First-principles data

[r2SCAN+SOC] Na2CdSnTe4 [I-4]: volume = 38.4 Å³/atom